First-principles data

* ordered In0.5Ga0.5As0.5Sb0.5 [Pmmn, orthorhombic], in the unit cell of InAlAsSb: PBEsol+D3(BJ) (remark: doubtful) density of states within about 0.2 eV of the Fermi level 0.417 states/eV per atom
* intermetallic BaSnBi2 [Cmcm, orthorhombic]: TM (remark: doubtful: it includes the strain energy of another functional's geometry) formation energy -0.5 eV/atom
* intermetallic RuAl2 [Pnma, orthorhombic]: r2SCAN+SOC formation energy -0.7 eV/atom
* Al7P5Sb2 [R3m, rhombohedral]: HSE06 theoretical band gap 0.8 eV